DFT results

1. β-Ga2O3 (C2/m), Te substituting for O (Te_O), O site surrounded by 3 Ga atoms averaging 1.91 Å away, m_tot(q = +3) = 1 μB, m_tot(q = +2) = 0 μB: HISS (remark: one charge is never the lowest (negative U); such barriers missed their lab check, and real ones can be far lower) Eb,n (classical, CC diagram, q = +3 before capture) 0.95 eV, electron capture barrier from Marcus theory (initial charge state +3) 0.98 eV
2. wurtzite GaN, 180° domain wall, (21-30) wall plane, IDB*, kink density 1 per 2.5 cells, wall displacement via kink migration, εxx = εyy = +4% with z along the polar axis: LDA on r²SCAN+rVV10 geometries (remark: not checked against measurements) domain-wall energy 306.1 mJ/m², energy barrier for domain-wall motion by one step, per unit area 158.8 mJ/m²
3. wurtzite-structure Al0.75Sc0.25N with 25% of its cation sites occupied by Ga, zero external stress, single Al24Sc12Ga12N48 SQS cell, lowest-lying free (unconstrained) switching path found, 48-f.u. cell: LDA (remark: not checked against measurements) polarization switching barrier 81.7 meV per formula unit
4. biaxially strained Cl-covered Si(001)-(2×1), ε = −3.0%, reaction SiH4(g) + Cl* → H* + SiH3Cl(g) (exchange with a surface group; the two bonds swap partners) at a surface Si atom, slab model with a 2.22 nm² lateral cell: transition-state theory on RPBE//r²SCAN+rVV10 (remark: not checked against measurements) log10 of the rate in s⁻¹ per unoccupied site for gas-phase reactant at 1 Torr crossing the barrier at 400 °C -14.5, log10 of the rate in s⁻¹ per unoccupied site for gas-phase reactant at 1 Torr crossing the barrier at 600 °C -10.5, log10 of the rate in s⁻¹ per unoccupied site for gas-phase reactant at 1 Torr crossing the barrier at 800 °C -7.9, log10 of the rate in s⁻¹ per unoccupied site for gas-phase reactant at 1 Torr crossing the barrier at 1000 °C -6.1
5. h-BN-like Al0.75Sc0.25N with 2.08% B substitution on the cation sublattice, layers constrained to be planar, relaxed lattice parameters and positions (zero stress), one Al35Sc12BN48 SQS, no configurational averaging: LDA (remark: not checked against measurements) relative energy with respect to the wurtzite phase 76.7 meV per formula unit
6. reaction Rh(C2H4)2(Cp)* + O* → Rh(cyclo[CCHCHCHCH])(C2H4)2* + OH* on Rh(211): harmonic transition-state theory on rev-vdW-DF2 (remark: this method missed its lab check on barriers) log10 of the site-normalized forward rate constant in s⁻¹ at unit coverages, 200 °C 0.8, log10 of the site-normalized forward rate constant in s⁻¹ at unit coverages, 300 °C 2.9, log10 of the site-normalized forward rate constant in s⁻¹ at unit coverages, 400 °C 4.4, log₁₀(k_−1/s⁻¹), reverse step, per site with θ = 1 for each reacting adsorbate, T = 300 °C -11.2
7. an adlayer of atomic H on Ir(211), 1.09 nm² cell: rev-vdW-DF2 work function at a coverage of 16.4 per nm² 5.34 eV, average Bader charge per adsorbate at a coverage of 16.4 nm⁻² -0.11 e, work function at a coverage of 20.1 per nm² 5.21 eV, average Bader charge per adsorbate at a coverage of 20.1 nm⁻² -0.07 e, work function at a coverage of 21.9 per nm² 5.22 eV, average Bader charge per adsorbate at a coverage of 21.9 nm⁻² -0.06 e
8. electron-impact fragmentation of COBr gas into the cation CO⁺ and the atomic anion Br⁻: r²SCAN-D4//ωB97X-D3(BJ) (remark: not checked against measurements) Eth (thermochemical, 0 K) 10.85 eV